Computed values

1. SrGaAl2Si (P-3m1): PBEsol+D3(BJ) density of electronic states g(E) within roughly 0.2 eV on either side of the Fermi level 0.300 states/eV per atom
2. zirconium telluride ZrTe2 (P-3m1, No. 164), -2% biaxial strain in the (0001) plane: r2SCAN+rVV10 density of electronic states g(E) within roughly 0.2 eV on either side of the Fermi level 0.315 states/eV per atom, Fermi-surface average of v_F 5.888 10⁵ m/s